YScTl2Se4 (P2/m) / HSE06 / mean distance from the Se site to its 6 nearest neighbours 3.059 Å